When Co1 Ir2 (I4/mmm) is calculated with r2SCAN, the density of states within about 0.2 eV of the Fermi level is 1.083 states/eV per atom, the mean Fermi velocity is 4.159 10⁵ m/s, the spin polarisation near the Fermi level is -3.95 % and the largest spin moment on one atom is 1.821 μB.